Computed values

ScGe3 (space group P63/mmc)
functional: PBEsol
remark: doubtful
DOS within ~0.2 eV of E_F: 0.531 states/eV per atom